DFT results

compound	system	functional	remark	result
vacant O site near the boundary between non-crystalline La2O3 and non-crystalline HfO2	0.4 Å from interface 2 in a-HfO2, coordinated by 3 Hf and 1 La	HISS	one site in one model; a metastable level in HSE06; not converged with the cell's size; the same calculation in HSE06 missed its lab check	transition level above valence band of amorphous La2O3 (+1/0) 4.09 eV
near-interfacial V_O defect with one N atom added, a-La2O3 on a-SiO2	a-La2O3 side of interface 1, d = 1.8 Å	r²SCAN	one site in one model; a metastable level in HSE06; the passivant doesn't stay bonded at the defect; includes a wider rearrangement of the stack; an unsure charge correction; the same calculation in HSE06 missed its lab check	transition level above valence band of amorphous La2O3 (+3/+2) 1.36 eV